Computed values

[PBEsol + Boltzmann transport with a constant relaxation time] NiAs-type CuSn, cell and coordinates from the r²SCAN meta-GGA (remark: the same calculation in r2SCAN missed its lab check on Hall coefficients for a constant mean free path): initial slope dρ_H/dB of the ordinary Hall resistivity for B ∥ a at 295 K (negative if electron-like) = -0.479 ×10⁻¹⁰ m³/C, low-field ordinary Hall coefficient RH at 295 K for B ∥ c = -0.768 ×10⁻¹⁰ m³/C, ordinary Hall coefficient R0 in the weak-field limit at 295 K, averaged over directions (negative for electron-like carriers) = -0.576 ×10⁻¹⁰ m³/C
[LAK + Boltzmann transport with a constant relaxation time] hexagonal RhB, cell and coordinates from the r²SCAN meta-GGA (remark: the same calculation in r2SCAN missed its lab check on Hall coefficients for a constant mean free path; a component's sign depends on the scattering that is assumed): initial slope dρ_H/dB of the ordinary Hall resistivity for B ∥ a at 295 K (negative if electron-like) = 3.62 ×10⁻¹⁰ m³/C, low-field ordinary Hall coefficient RH at 295 K for B ∥ c = 0.630 ×10⁻¹⁰ m³/C, ordinary Hall coefficient R0 in the weak-field limit at 295 K, averaged over directions (negative for electron-like carriers) = 2.62 ×10⁻¹⁰ m³/C
[r²SCAN + Boltzmann transport with a constant mean free path] Au2HfAl in Fm-3m, no. 225, cell and coordinates from the r²SCAN meta-GGA (remark: this method missed its lab check; the lattice has imaginary phonons at 295 K in one or more functionals): ordinary low-field Hall coefficient RH at 295 K (negative for electrons) = -3.64 ×10⁻¹⁰ m³/C
[r²SCAN with spin–orbit coupling + Boltzmann transport with a constant relaxation time] Sr2Pb3 in P4/mbm, no. 127, cell and coordinates from the r²SCAN meta-GGA (remark: the same calculation in r2SCAN missed its lab check on Hall coefficients for a constant mean free path): initial slope dρ_H/dB of the ordinary Hall resistivity for B ∥ a at 295 K (negative if electron-like) = -1.96 ×10⁻¹⁰ m³/C, low-field ordinary Hall coefficient RH at 295 K for B ∥ c = 11.2 ×10⁻¹⁰ m³/C, ordinary Hall coefficient R0 in the weak-field limit at 295 K, averaged over directions (negative for electron-like carriers) = 2.41 ×10⁻¹⁰ m³/C
[PBEsol + Boltzmann transport with a constant mean free path] HfNi4As2 in P4_2/mnm, no. 136, cell and coordinates from the r²SCAN meta-GGA (remark: the same calculation in r2SCAN missed its lab check): initial slope dρ_H/dB of the ordinary Hall resistivity for B ∥ a at 295 K (negative if electron-like) = 0.823 ×10⁻¹⁰ m³/C, low-field ordinary Hall coefficient RH at 295 K for B ∥ c = -0.583 ×10⁻¹⁰ m³/C, ordinary Hall coefficient R0 in the weak-field limit at 295 K, averaged over directions (negative for electron-like carriers) = 0.354 ×10⁻¹⁰ m³/C
[r²SCAN + Boltzmann transport with electron-phonon scattering] hcp Mg (remark: this method missed its lab check on Hall coefficients for a constant mean free path): initial slope dρ_H/dB of the ordinary Hall resistivity for B ∥ a at 295 K (negative if electron-like) = -0.398 ×10⁻¹⁰ m³/C, low-field ordinary Hall coefficient RH at 295 K for B ∥ c = -0.318 ×10⁻¹⁰ m³/C, ordinary Hall coefficient R0 in the weak-field limit at 295 K, averaged over directions (negative for electron-like carriers) = -0.371 ×10⁻¹⁰ m³/C, phonon-limited Hall mobility at 295 K from direction-averaged transport coefficients = 9.2 cm2/V·s
[HSE06 + Boltzmann transport with a constant relaxation time] Sc3Ni4Ge4 in Immm, no. 71, relaxed using the r2SCAN functional, a the shortest axis and c the longest (remark: the same calculation in r2SCAN missed its lab check on Hall coefficients for a constant mean free path): initial slope dρ_H/dB of the ordinary Hall resistivity for B ∥ a at 295 K (negative if electron-like) = 1.64 ×10⁻¹⁰ m³/C, ordinary Hall effect (OHE) coefficient in a weak b-axis magnetic field at 295 K (negative for electrons) = 0.992 ×10⁻¹⁰ m³/C, low-field ordinary Hall coefficient RH at 295 K for B ∥ c = 3.07 ×10⁻¹⁰ m³/C, ordinary Hall coefficient R0 in the weak-field limit at 295 K, averaged over directions (negative for electron-like carriers) = 1.90 ×10⁻¹⁰ m³/C
[HSE06 + Boltzmann transport with a constant relaxation time] La2Ni2I in P-6m2, no. 187, cell and coordinates from the r²SCAN meta-GGA (remark: the same calculation in r2SCAN missed its lab check on Hall coefficients for a constant mean free path; without dispersion, so weakly bound layers or chains may lie too far apart; the mean Hall coefficient's sign depends on the scattering that is assumed; so anisotropic that a polycrystal's value can lie far from the mean): initial slope dρ_H/dB of the ordinary Hall resistivity for B ∥ a at 295 K (negative if electron-like) = 2.59 ×10⁻¹⁰ m³/C, low-field ordinary Hall coefficient RH at 295 K for B ∥ c = 10.5 ×10⁻¹⁰ m³/C, ordinary Hall coefficient R0 in the weak-field limit at 295 K, averaged over directions (negative for electron-like carriers) = 5.22 ×10⁻¹⁰ m³/C
[RPBE + Boltzmann transport with electron-phonon scattering] CsCl-type YAg (remark: the same calculation in r2SCAN missed its lab check on Hall coefficients for a constant mean free path): ordinary low-field Hall coefficient RH at 295 K (negative for electrons) = 1.83 ×10⁻¹⁰ m³/C, phonon-limited μH(295 K) = 11 cm2/V·s
[r²SCAN with spin–orbit coupling + Boltzmann transport with a constant relaxation time] Nb2SnC MAX phase, cell and coordinates from the r²SCAN meta-GGA (remark: the same calculation in r2SCAN missed its lab check on Hall coefficients for a constant mean free path; a component's sign depends on the scattering that is assumed): initial slope dρ_H/dB of the ordinary Hall resistivity for B ∥ a at 295 K (negative if electron-like) = -3.48 ×10⁻¹⁰ m³/C, low-field ordinary Hall coefficient RH at 295 K for B ∥ c = -0.234 ×10⁻¹⁰ m³/C, ordinary Hall coefficient R0 in the weak-field limit at 295 K, averaged over directions (negative for electron-like carriers) = -2.40 ×10⁻¹⁰ m³/C
[r²SCAN with spin–orbit coupling + Boltzmann transport with a constant relaxation time] Li2PtIn in F-43m, no. 216, cell and coordinates from the r²SCAN meta-GGA (remark: the same calculation in r2SCAN missed its lab check on Hall coefficients for a constant mean free path; the mean Hall coefficient's sign depends on the scattering that is assumed): ordinary low-field Hall coefficient RH at 295 K (negative for electrons) = 0.771 ×10⁻¹⁰ m³/C
[r²SCAN + Boltzmann transport with a constant relaxation time] Zr5Sn3Se in P63/mcm, r2SCAN structure (remark: this method missed its lab check on Hall coefficients for a constant mean free path; the mean Hall coefficient's sign depends on the scattering that is assumed; so anisotropic that a polycrystal's value can lie far from the mean): initial slope dρ_H/dB of the ordinary Hall resistivity for B ∥ a at 295 K (negative if electron-like) = 11.3 ×10⁻¹⁰ m³/C, low-field ordinary Hall coefficient RH at 295 K for B ∥ c = -5.18 ×10⁻¹⁰ m³/C, ordinary Hall coefficient R0 in the weak-field limit at 295 K, averaged over directions (negative for electron-like carriers) = 5.79 ×10⁻¹⁰ m³/C